Formula & Symmetry & Case & Method & Remark & Result & observed \\
\hline
In$_4$AlP$_3$Sb$_2$ & Imm2 & - & HSE06 & - & mean atomic volume 28.0 Å3/atom & - \\
Sr$_3$Mg$_2$Al$_4$(010) surface & C2/m & thickness t = 9.6 Å & HSE06 & doubtful: it includes the strain energy of another functional's geometry & γ$_{surf}$ 0.71 J/m² & - \\
Sr$_3$CaFe$_4$O$_{12}$ & Amm2 & $\mathrm{V_{O}}^{×}$ center (site 5 of 5), calculated in a cell of 40 atoms & r2SCAN & - & mean radial shift ⟨Δr⟩ of the defect's first neighbours (negative if inward) 0.043 angstrom; max. displacement of host atoms 0.445 angstrom & - \\
FeCu$_4$Se$_4$ & I-42m & - & MACE-MPA-0 (machine-learned potential) & - & formation energy from the elements -0.18 eV/atom & - \\
ZnSe & C222 & - & r2SCAN & - & strong-absorption onset (α = 10 μm⁻¹) 3.208 eV; reflectivity at 589 nm 27.18 %; refractive index n (λ = 589 nm) 3.173; k at 589 nm 0.122; refractive index n (λ = 193 nm) 1.912; k at 193 nm 2.322 & ZnSe (F-43m): refractive index 2.61 (at 600 nm, CVD material) \\
Na2PbMnCl6 & R3 & S substituting for Cl (site 1 of 2), 1 in 24 & r2SCAN+rVV10 & - & calculated largest gap near E$_F$ 1.657 eV; calculated HOMO-LUMO energy gap ΔE$_{HL}$ 0.393 eV & - \\
RhPt$_4$(110) surface & I4/m & thickness t = 13.1 Å & SOGGA & doubtful: it includes the strain energy of another functional's geometry & γ$_{surf}$ 2.63 J/m² & - \\
Ba$_4$MgIn & P4/mmm & $\mathrm{Mg_{Ba}}^{×}$ center (13-fold site), calculated in a cell of 24 atoms & vdW-DF2 & - & density of states within about 0.4 eV of the Fermi energy 1.113 states/eV per atom & - \\
Ni$_3$Se$_4$O$_{10}$Cl$_2$ & C2/m & $\mathrm{Bi_{Se}}$ center, 1/8 substitution & mBEEF & not the ground state & total spin moment per cell 11 Bohr magnetons; highest spin moment of any atom 1.657 Bohr magnetons & - \\
Ti$_4$Rh$_8$Ni$_3$Pd & I4/mmm & - & PET-OMat-S (machine-learned potential) & - & G$_{VRH}$ 104.7 GPa; aggregate Young's modulus Y (VRH) 269.3 GPa; frequency of the highest optical mode at Γ in the computed cell 245.5 cm-1; E$_{mix}$ (ref. TiRh$_2$Ni and TiRh$_2$Pd, both P4/mmm) 3.839 meV/atom; ν (Hill average) 0.286; isotropic aggregate V$_P$ 5.964 km s⁻¹ & - \\
yttrium orthotantalate & I4$_1$md & - & vdW-DF-cx & - & CBM effective mass 0.97 mₑ & - \\
LaY$_5$Al$_4$(110) surface & P4/mmm & thickness t = 5.0 Å & PET-OMat-S (machine-learned potential) & - & γ$_{surf}$ 0.90 J/m² & - \\
SrCaAuO$_2$Cl & P2/m & - & HSE06 & - & theoretical density 5.247 g/cm³; mean NN distance 2.285 angstrom; unit-cell edge length a 6.770 angstrom; cell length b 3.894 angstrom; lattice parameter c 9.680 angstrom; conventional-cell β 103.5 ° & - \\
Mo$_2$Si$_3$C$_5$(010) surface & Imm2 & thickness t = 15.3 Å & PBEsol & - & E$_{vac}$ − E$_F$ 5.14 eV & - \\
BaNiSnGe2 & I4mm & (100) surface, 9.1 Å film & HSE06 & - & E$_{vac}$ − E$_F$ 3.50 eV & - \\
ordered TiI2.5Br0.5 & Amm2 & - & optB88-vdW & - & mean atomic volume 34.5 Å3/atom & - \\